Calculated properties

r2SCAN gives YOs3P2 (P6/mmm) a density of 12.68 g/cm³, an energy above competing phases of 293 meV/atom, a cohesive energy of 6.36 eV/atom and a states at Fermi level of 0.47 per eV per atom.
PBE predicts that orthorhombic DyRuSi (Pnma, No. 62) has a density of 8.99 g/cm³, an energy above competing phases of -15 meV/atom and a states at Fermi level of 0.80 per eV per atom.
PBE gives monoclinic CuMnB<sub>2</sub>O<sub>8</sub> (C2, No. 5) a density of 2.23 g/cm³, an energy above competing phases of 74 meV/atom and a cohesive energy of 5.18 eV/atom.
r²SCAN+U predicts that NiMnF4 (I41md) has a density of 4.32 g/cm³ and an energy above competing phases of 7 meV/atom.
r²SCAN+U predicts that rhombohedral Ca<sub>4</sub>Mn<sub>3</sub>O<sub>7</sub> (R3, No. 146) has a density of 4.13 g/cm³ and an energy above competing phases of 22 meV/atom.
r²SCAN+rVV10 predicts that trigonal FeSc<sub>2</sub>O<sub>4</sub>(OH) (P3m1, No. 156) has a density of 3.88 g/cm³, an energy above competing phases of 52 meV/atom and a cohesive energy of 6.12 eV/atom.
r2SCAN predicts that cubic Cs<sub>2</sub>TlBiF<sub>6</sub> (Fm-3m, No. 225) has a density of 5.62 g/cm³, an energy above competing phases of 26 meV/atom and a cohesive energy of 3.70 eV/atom.
r²SCAN+rVV10 predicts that Na3PS4 (I-42m) has a density of 2.08 g/cm³, an energy above competing phases of 43 meV/atom and a cohesive energy of 3.42 eV/atom. When Na3PS4 (cubic, I-43m) is measured, the density is 2.2 g/cm³ (approximate value).
r²SCAN+U predicts that tetragonal iron(III) oxide (I4<sub>1</sub>/amd, No. 141) has a density of 4.71 g/cm³ and an energy above competing phases of 98 meV/atom. Measurements on Fe2O3 (hematite, R-3c) find a density of 5.12 g/cm³.
r2SCAN predicts that hexagonal manganese mononitride (P6<sub>3</sub>mc, No. 186) has a density of 5.20 g/cm³, an energy above competing phases of 183 meV/atom, a cohesive energy of 4.41 eV/atom and a states at Fermi level of 0.42 per eV per atom.
r²SCAN+U gives monoclinic NaV<sub>2</sub>SiO<sub>6</sub> (Cc, No. 9) a density of 3.63 g/cm³.
r²SCAN+U predicts that tetragonal Ti<sub>2</sub>F<sub>7</sub> (I4/mmm, No. 139) has a density of 3.18 g/cm³, an energy above competing phases of 2 meV/atom and a states at Fermi level of 0.25 per eV per atom.
PBE predicts that cubic sodium selenoantimonate (I-43m, No. 217) has a density of 3.88 g/cm³, an energy above competing phases of 15 meV/atom and a cohesive energy of 2.78 eV/atom.
r²SCAN+D4 gives NH3I (R-3m) a density of 3.04 g/cm³ and an energy above competing phases of 157 meV/atom.
r²SCAN+D4 gives triclinic TiNb<sub>2</sub>Br<sub>6</sub> (P1, No. 1) a density of 5.05 g/cm³ and an energy above competing phases of 33 meV/atom.
r2SCAN predicts that tetragonal FeNiAs (P4/nmm, No. 129) has a density of 8.13 g/cm³, an energy above competing phases of 71 meV/atom and a states at Fermi level of 0.69 per eV per atom.